DFT results

[PBE+D3] Cd2 S1 Te2 Zn1 in #44, +2% (001) biaxial strain: calculated minimum direct energy gap = 0.607 eV
[SevenNet-l3i5 (machine-learned potential)] cubic niobium nitride: E_form = -0.90 eV per atom; vs experimental value: NbN (phase not stated): formation enthalpy = -237.42 kJ/mol (298 K)
[PBE] TaNbMo2P4 in P3m1, +1.8% shear strain between [1-100] and [0001]: mean NN distance = 2.475 Å, distance from molybdenum to the closest atom in its first coordination shell = 2.442 Å, maximum distance from Mo to its first-shell neighbors = 2.500 Å
[PBEsol] In3AlSb4 in Cm, Cm order with 38% unlike pairs: E_form = -0.08 eV per atom
[PBEsol] AlVTe4, sheet: work function φ = 4.97 eV
[B3LYP] BiVO4 in P4/nbm: calculated minimum direct energy gap = 2.622 eV
[r2SCAN] Ca2 Hf1 O6 Sn1 in #225, under 4.5 GPa (remark: doubtful): mh* (harmonic average over directions) = 1.188 m0
[r2SCAN+rVV10] O2 Sn1 Zn1 in #99, under 1.5 GPa: volume change = -5.502 %
[optB86b-vdW] Cl1 P1 W1 in #187, under 0.5 GPa: DOS near EF (about ±0.2 eV) = 0.637 states/eV per atom
[PBEsol] Cu3 Mg1 S2 Se2 in #156: V/N = 19.5 Å3/atom
[LDA] MoReS3Te in P3m1 (remark: doubtful: it includes the strain energy of another functional's geometry): E_form = -0.52 eV per atom
[PBE] As2 Nb1 O10 Ta1 in #6: E_form = -1.75 eV per atom
[RPBE] cubic BaZrO3 in Pm-3m, +1% uniaxial strain along [111]: energy difference ΔE with respect to the unstrained lattice = 0.950 meV atom⁻¹, axial stress under uniaxial loading (tensile positive) = 2.035 GPa
[PBEsol] Ag2PbAsI in P3m1, -1.5% biaxial strain in the (0001) plane: V/N = 26.4 Å3/atom
[PBE+D3(BJ)] kieserite-type MgH2SeO5 in C2/c, +3% uniaxial strain along [010]: calculated minimum direct energy gap = 3.240 eV
[rev-vdW-DF2] Se4 Sn1 W1 in #31, under 4 GPa: V/N = 22.4 Å3/atom
[Stillinger-Weber (force field)] wurtzite CdSe in P63mc: second-order elastic constant C44 = 28.93 GPa, νH = 0.255, speed of sound (longitudinal, polycrystalline) = 4.073 km/s, shear sound speed (polycrystalline) = 2.335 km/s, Debye temperature from elastic constants = 255.3 K; vs experimental value: C44 = 13.4 GPa (hexagonal, single crystal, 298 K), Poisson's ratio = 0.37, longitudinal speed of sound = 3.86 km/s (300 K), transverse speed of sound = 1.54 km/s (300 K), Debye temperature = 180 K
[LDA] K3SbS4 (potassium thioantimonate) in #36, +1% (001) biaxial strain: average electron effective mass = 0.46 m0
[PBEsol] Hf1 N4 Ti1 V2 in #10, +2% (001) biaxial strain: lattice parameter a = 5.231 Å, lattice parameter b = 3.065 Å, unit cell dimension c = 5.134 Å, mass density = 8.271 g cm⁻³, mean NN distance = 2.106 Å, distance from vanadium to the closest atom in its first coordination shell = 2.080 Å
[r2SCAN+rVV10] Nb1 O4 Ta1 in #113: DOS near EF (about ±0.4 eV) = 0.407 states/eV per atom
[PBE] Al2 Ga1 In1 N4 in #6, +2% (001) biaxial strain: mh* (harmonic average over directions) = 0.528 m0, energy difference ΔE with respect to the unstrained lattice = 9.478 meV atom⁻¹, direction-averaged in-plane stress σip (positive for tension) = 6.227 GPa
[PBE] TiN (titanium nitride): DOS near EF (about ±0.2 eV) = 0.425 states/eV per atom
[PBE+SOC] TlI in Fm-3m: K0 = 14 GPa; vs experimental value: TlI (Cmcm): bulk modulus = 17.1 GPa
[PET-OMat-S (machine-learned potential)] Ag1 In1 Li4 Sn2 in #166: second-order elastic constant C44 = 12.33 GPa